Crystal, Functional, Remark, log10 of the compensating charge concentration in cm⁻³
10^18 cm⁻³ Ga-doped germanium grown at a temperature of 900 °C, VASP (PBEsol), an upper limit, 12
"WS2, doped with 10^20.43 cm⁻³ Nb, grown at 1100 °C with anion share 0.85", VASP (PBEsol with hybrid band edges), an upper limit, 12
"SnS doped to 10^18.35 cm⁻³ with sodium, grown at 250 °C in 10^−2 bar of hydrogen with the anion chemical potential a fraction 1 of the way from the anion-poor to the anion-rich limit, and subsequently annealed at 250 °C", VASP (PBEsol with hybrid band edges), "hydrogen from H2 or its compound with the anion, whichever gives it the lower chemical potential; an upper limit", 12